DFT results

| crystal | case | method | remark | ⁶⁷Zn quadrupole coupling constant (C_Q) [MHz] |
|---|---|---|---|---|
| amorphous gallium-zinc oxide (1:5 Ga:Zn) | Zn atom (bonded to 4 O; 3.00 Å from the defect) at an O vacancy (charge +2; the missing O was bonded to 4 Zn; nearest metals Zn at 2.1 Å, Zn at 2.4 Å, Zn at 2.6 Å, Zn at 3.0 Å and Ga at 3.2 Å) | LAK on r2SCAN geometries | such values missed their lab check; a learned potential made the glass; includes a lasting rearrangement of the glass; the sign means little, as η is near 1 | 23.9 |
| amorphous multicomponent oxide with In, Ga and Zn cations in a mole ratio of 1:2:1 | Zn atom (bonded to 4 O at 1.97 to 2.07 Å), pristine structure from quench run 5 | r2SCAN with semicore states | such values missed their lab check; a learned potential made the glass | 16.6 |
| amorphous gallium-zinc oxide (1:2 Ga:Zn) | Zn atom (bonded to 4 O; 3.65 Å from the defect) at an O vacancy holding one H (charge +1; as H on metal; the missing O was bonded to 1 Ga and 2 Zn; nearest metals Ga at 1.8 Å, Zn at 1.9 Å, Zn at 2.4 Å, Zn at 3.3 Å and Zn at 3.4 Å) | LAK on r2SCAN geometries | such values missed their lab check; a learned potential made the glass; the sign means little, as η is near 1 | 24.0 |
| amorphous Ga-Zn oxide (Ga:Zn = 2:1) | Zn atom (bonded to 3 O and 1 H; to 4 O without the defect; 1.65 Å from the defect) at an O vacancy holding one H (charge -1; as H on metal; the missing O was bonded to 2 Ga and 1 Zn; nearest metals Zn at 1.8 Å, Ga at 1.8 Å, Ga at 2.4 Å, Ga at 3.0 Å and Ga at 3.2 Å) | HSE06 on r2SCAN geometries | such values missed their lab check; a learned potential made the glass; it may ionize in a larger cell; metals trap two of the electrons; the sign means little, as η is near 1 | 13.9 |
| amorphous multicomponent oxide with In, Ga and Zn cations in a mole ratio of 2:1:3 | Zn atom (bonded to 4 O; 3.78 Å from the defect) at an O vacancy holding two H (charge 0; as two H on metals; the missing O was bonded to 3 In and 1 Zn; nearest metals In at 2.0 Å, Zn at 2.3 Å, In at 2.5 Å, In at 2.5 Å and Zn at 2.6 Å) | HSE06 on r2SCAN geometries | such values missed their lab check; a learned potential made the glass | -17.7 |
| amorphous multicomponent oxide with In, Ga and Zn cations in a mole ratio of 1:3:6 | Zn atom (bonded to 4 O; to 3 O without the defect; 2.56 Å from the defect) at interstitial H (charge -1; as a hydroxyl; nearest metals Zn at 2.6 Å, Zn at 2.6 Å, Zn at 2.6 Å, Ga at 2.7 Å and Zn at 2.7 Å) | HSE06 on r2SCAN geometries | such values missed their lab check; a learned potential made the glass; metals trap two of the electrons, and in HSE06 such forms are almost never as stable as charge +1; includes a lasting rearrangement of the glass | 18.8 |
| amorphous indium-zinc oxide (1:5 In:Zn) | Zn atom (bonded to 4 O at 1.91 to 2.04 Å) (the higher in coupling of 2 such), pristine structure from quench run 3 | r2SCAN with semicore states | such values missed their lab check; a learned potential made the glass | 23.6 |
| amorphous indium-zinc oxide (1:2 In:Zn) | Zn atom (bonded to 4 O; 3.53 Å from the defect) at interstitial H (charge -1; as H on metal; nearest metals Zn at 1.6 Å, In at 2.2 Å, Zn at 2.4 Å, Zn at 3.1 Å and In at 3.3 Å) | HSE06 on r2SCAN geometries | such values missed their lab check; a learned potential made the glass; usually not the lowest form at this charge | 29.7 |